Computed values

crystal  symmetry  theory  ER of the wire-grid polarizer (WGP) at 365 nm [dB]  wire-grid polarizer transmittance at 365 nm [%]
Y$_{3}$Cu$_{2}$Al$_{7}$  #166  Meep, on r2SCAN  32.8  68
IrCu  #129  Meep, on r2SCAN  31.9  70
hexagonal BaFeO$_{3}$  -  Meep, on r2SCAN  14.9  63
Gd$_{2}$W$_{4}$O$_{15}$  #14  Meep, on r2SCAN+U with the gap of HSE06  0.0  96
Heusler Ni$_{2}$TaAl  -  Meep, on r2SCAN  61.8  58
Tm4NiHg  F-43m  Meep, on r2SCAN  22.0  66
cubic double perovskite Ba$_{2}$FeReO$_{6}$  -  Meep, on r2SCAN  5.4  86
Ti$_{5}$Co$_{6}$In  #164  Meep, on r2SCAN  39.9  65
ThRu$_{3}$Si$_{2}$  #191  Meep, on r2SCAN  30.2  65
ScPb  #141  Meep, on r2SCAN  28.5  68
tetragonal CoSe  P4/nmm  Meep, on r2SCAN  15.3  64
NaMg$_{9}$Al$_{3}$  #12  Meep, on r2SCAN  22.5  80